DFT results

compound; system; theory; remark; result
a free-standing (101) film of 8 cation layers cut from polar orthorhombic (Pca21) ZrO2; polar axis c, with 1 × (OH⁻ added on the positive face and H⁺ added on the negative face) per 37 Å² cell; HSE06 on r2SCAN+rVV10 geometries; "not checked against measurements; sensitive to the arrangement of H; the k-mesh can miss a band edge"; "electron affinity E_vac − EC (bulk EC, surface with positive bound polarization charge) 1.43 eV; bulk-based EA of the negatively polarized surface 1.31 eV"
a free-standing (-101) film of 8 cation layers cut from monoclinic (P21/c) Hf0.5Zr0.5O2; Hf and Zr in alternate planes, at +1.5% biaxial strain, bare; r2SCAN+rVV10; "not checked against measurements; the k-mesh can miss a band edge"; electron affinity measured from the bulk EC to the mean of the two surface vacuum levels 2.25 eV
polar o-phase (Pca21) HfO2 (100) film with 6 layers of metal ions and vacuum on both sides; polar axis along c, each face with 2 extra O in peroxide form per 25 Å² surface cell; one-shot HSE06 on r2SCAN+rVV10 orbitals and geometries; "not checked against measurements; the k-mesh can miss a band edge"; electron affinity measured from the bulk EC to the mean of the two surface vacuum levels 3.65 eV